LiSbBr4 [R-3m], neutral bromine monovacancy (V(Br)) (next to 3 Li), 24-atom cell / PBE+D3(BJ) / mean outward shift of the defect site's first shell of neighbours: 0.355 Å / largest shift of a host atom: 2.404 Å
tin silicide SnSi11 [Cm], neutral silicon monovacancy (V(Si)) (site 9 of 11), 36-atom cell / r2SCAN meta-GGA / mean outward shift of the defect site's first shell of neighbours: -0.041 Å / largest shift of a host atom: 0.499 Å
ZnMgSiO4 [Imma], neutral silicon monovacancy (V(Si)), 28-atom cell / r2SCAN meta-GGA / mean outward shift of the defect site's first shell of neighbours: 0.313 Å / largest shift of a host atom: 0.349 Å
Cd2SSe [P3m1], neutral Cd vacancy (site 3 of 6), 36-atom cell / DFT (PBEsol) / mean outward shift of the defect site's first shell of neighbours: -0.230 Å / largest shift of a host atom: 0.256 Å
Mo6GaAl [Pm-3], neutral Al vacancy, 32-atom cell / DFT (PBEsol) / mean outward shift of the defect site's first shell of neighbours: -0.048 Å / largest shift of a host atom: 0.048 Å
scandium indium nitride Sc3InN4 [Cmmm], neutral indium monovacancy (V(In)), 32-atom cell / DFT (PBEsol) / mean outward shift of the defect site's first shell of neighbours: 0.088 Å / largest shift of a host atom: 0.099 Å
hafnium tantalum silicide HfTa2Si6 [C222], neutral tantalum antisite on the hafnium site (Ta(Hf)), 36-atom cell / r2SCAN meta-GGA / mean outward shift of the defect site's first shell of neighbours: -0.019 Å / largest shift of a host atom: 0.025 Å
yttrium scandium indium nitride Y2Sc2InN5 [C2/m], neutral scandium antisite on the yttrium site (Sc(Y)), 30-atom cell / DFT (PBE) / mean outward shift of the defect site's first shell of neighbours: -0.071 Å / largest shift of a host atom: 0.079 Å
Ni-Mn-Al compound Ni4Mn3Al [Im-3m], neutral nickel monovacancy (V(Ni)), 32-atom cell / DFT (PBEsol) / mean outward shift of the defect site's first shell of neighbours: -0.071 Å / largest shift of a host atom: 0.074 Å
hafnium cobalt nickel silicide HfCoNiSi2 [I-4m2], neutral silicon antisite on the nickel site (Si(Ni)), 25-atom cell / DFT (PBE) / mean outward shift of the defect site's first shell of neighbours: 0.108 Å / largest shift of a host atom: 0.115 Å
ZrHfGeSiO8 [I-4], neutral hafnium monovacancy (V(Hf)), 48-atom cell / DFT (PBEsol) / mean outward shift of the defect site's first shell of neighbours: 0.157 Å / largest shift of a host atom: 0.263 Å
indium gallium selenide InGa3Se4 [P3m1], neutral gallium monovacancy (V(Ga)) (site 1 of 3), 32-atom cell / PBE+D3(BJ) / mean outward shift of the defect site's first shell of neighbours: -0.437 Å / largest shift of a host atom: 0.850 Å
quartz (SiO2) [P3_121], neutral silicon monovacancy (V(Si)), 27-atom cell / DFT (PBEsol) / mean outward shift of the defect site's first shell of neighbours: -0.151 Å / largest shift of a host atom: 0.533 Å
FeGa2Te4 [P-42m], neutral Ga vacancy, 28-atom cell / DFT (PBEsol) (remark: not the ground state) / mean outward shift of the defect site's first shell of neighbours: -0.479 Å / largest shift of a host atom: 0.664 Å
C54-TiSi2, neutral silicon monovacancy (V(Si)), 36-atom cell / DFT (PBE) / mean outward shift of the defect site's first shell of neighbours: -0.024 Å / largest shift of a host atom: 0.107 Å
InB5Al2N8 [I-4m2], neutral In-on-Al antisite, 32-atom cell / r2SCAN meta-GGA / mean outward shift of the defect site's first shell of neighbours: 0.168 Å / largest shift of a host atom: 0.176 Å
polar orthorhombic HfO2 [Pca2_1], neutral oxygen monovacancy (V(O)) (4-fold site), 24-atom cell / DFT (PBEsol) / mean outward shift of the defect site's first shell of neighbours: -0.009 Å / largest shift of a host atom: 0.071 Å
Sn3GeO8 [Cmmm], neutral tin monovacancy (V(Sn)) (site 1 of 2), 24-atom cell / DFT (PBEsol) / mean outward shift of the defect site's first shell of neighbours: 0.099 Å / largest shift of a host atom: 0.158 Å
Ga6PAs5 [P3m1], neutral arsenic monovacancy (V(As)) (site 3 of 5), 36-atom cell / DFT (PBEsol) / mean outward shift of the defect site's first shell of neighbours: -0.333 Å / largest shift of a host atom: 0.406 Å
niobium molybdenum arsenide NbMo3As4 [Pm], neutral arsenic antisite on the molybdenum site (As(Mo)) (site 2 of 3), under -1% of biaxial strain in the (001) plane (on the ordered crystal's own axes), 32-atom cell / DFT (PBEsol) / mean outward shift of the defect site's first shell of neighbours: 0.073 Å / largest shift of a host atom: 0.191 Å
LiMgPtSn [F-43m], neutral Mg-on-Sn antisite, 32-atom cell / DFT (PBEsol) / mean outward shift of the defect site's first shell of neighbours: 0.009 Å / largest shift of a host atom: 0.020 Å
LaAlSi [I41md], neutral Si-on-Al antisite, 30-atom cell / DFT (PBE) / mean outward shift of the defect site's first shell of neighbours: -0.027 Å / largest shift of a host atom: 0.064 Å
La-Pd-Ga compound LaPdGa6 [P4/mmm], neutral palladium antisite on the gallium site (Pd(Ga)) (next to 3 Ga and 2 Pd), 32-atom cell / DFT (PBE) / mean outward shift of the defect site's first shell of neighbours: 0.003 Å / largest shift of a host atom: 0.168 Å
Ru-Cu-Al compound Ru5CuAl6 [Cmmm], neutral ruthenium monovacancy (V(Ru)) (site 1 of 3), 24-atom cell / DFT (PBEsol) / mean outward shift of the defect site's first shell of neighbours: -0.011 Å / largest shift of a host atom: 0.092 Å
SnSi5C6 [R3], neutral C vacancy (site 3 of 4), 24-atom cell / DFT (PBE) / mean outward shift of the defect site's first shell of neighbours: 0.012 Å / largest shift of a host atom: 0.037 Å
GaIn3Se2S2 [R3m], neutral sulfur antisite on the gallium site (S(Ga)), under +2.4% of biaxial strain in the (0001) plane (on the ordered crystal's own axes), 32-atom cell / rev-vdW-DF2 / mean outward shift of the defect site's first shell of neighbours: 0.166 Å / largest shift of a host atom: 0.526 Å
M'-TaYO4 [P2/c], neutral yttrium monovacancy (V(Y)), 24-atom cell / DFT (PBEsol) / mean outward shift of the defect site's first shell of neighbours: 0.160 Å / largest shift of a host atom: 0.323 Å
Ge2Si7C [Cm], neutral germanium monovacancy (V(Ge)) (next to 2 Ge and 2 Si), 30-atom cell / DFT (PBEsol) / mean outward shift of the defect site's first shell of neighbours: -0.368 Å / largest shift of a host atom: 0.604 Å
Ag-Al compound Ag2Al5 [R-3m], neutral aluminum monovacancy (V(Al)) (site 2 of 3), 28-atom cell / DFT (PBEsol) / mean outward shift of the defect site's first shell of neighbours: -0.035 Å / largest shift of a host atom: 0.088 Å
Mo3NbS4Se4 [Pm], neutral niobium antisite on the molybdenum site (Nb(Mo)) (next to 3 S and 3 Se), 24-atom cell / r2SCAN+D3(BJ) / mean outward shift of the defect site's first shell of neighbours: 0.035 Å / largest shift of a host atom: 0.077 Å
cesium vanadium bromide CsVBr3 [P6_3/mmc], neutral vanadium monovacancy (v(V)), 30-atom cell / r2SCAN meta-GGA (remark: not the ground state) / mean outward shift of the defect site's first shell of neighbours: 0.272 Å / largest shift of a host atom: 0.379 Å
scandium indium aluminum nitride Sc2InAlN4 [R-3m], neutral scandium monovacancy (V(Sc)), 32-atom cell / DFT (PBEsol) / mean outward shift of the defect site's first shell of neighbours: 0.117 Å / largest shift of a host atom: 0.127 Å